Simulation summary

## body-centered cubic Sr
DFT-PBEsol results
unit cell dimension a: 4.677 angstrom
theoretical density: 2.844 g/cm³
average nearest-neighbor distance: 4.050 angstrom
smallest interatomic separation: 4.050 angstrom
experiment: a = 4.84 Å (γ, bcc), density 2.52 g/cm³ (γ, bcc, high-temperature phase, actual measurement temperature unclear)

## Ga2S2Te in I4_1md
DFT-PBE results
unit cell dimension a: 7.232 angstrom
unit-cell parameter c: 10.40 angstrom

## In2AlSb2As in P3m1, substitutional cadmium on the indium site (Cd_In) (next to 3 As and 1 Sb), Cd doping level: 12.5%
DFT-PBEsol results
unit cell dimension a: 4.399 angstrom
unit-cell parameter c: 10.89 angstrom
mean dopant-site bond length (CN = 4): 2.679 angstrom
volume change per atom: -0.677 %

## ZnTe in P6422, As substituting for Te, 16.7% As
DFT (r2SCAN) results
unit cell dimension a: 4.238 angstrom
unit-cell parameter c: 9.502 angstrom
mean dopant-site bond length (CN = 4): 2.481 angstrom
volume change per atom: -4.050 %

## RuRhAl2 in P4/mmm, substitutional manganese on the ruthenium site (Mn_Ru), Mn doping level: 12.5%
DFT-PBEsol results
unit cell dimension a: 2.973 angstrom
unit-cell parameter c: 5.945 angstrom
mean dopant-site bond length (CN = 8): 2.610 angstrom
volume change per atom: 0.004 %

## Ni4GeSi3 in Pm, substitutional lead on the germanium site (Pb_Ge), 1/4 substitution
DFT (LDA) results
unit cell dimension a: 5.164 angstrom
lattice constant b: 3.371 angstrom
unit-cell parameter c: 5.575 angstrom
mean dopant-site bond length (CN = 8): 2.594 angstrom
volume change per atom: 2.611 %

## Ga4PN3 in P-43m, substitutional sulfur on the nitrogen site (S_N), 1/12 substitution
DFT (r2SCAN) results
unit cell dimension a: 4.804 angstrom
mean dopant-site bond length (CN = 4): 2.366 angstrom
volume change per atom: 3.735 %

## CaMgF4 in P4/mmm, substitutional sodium on the calcium site (Na_Ca), 1/4 substitution
DFT (r2SCAN) results
unit cell dimension a: 3.610 angstrom
unit-cell parameter c: 5.315 angstrom
mean dopant-site bond length (CN = 8): 2.339 angstrom
volume change per atom: -1.061 %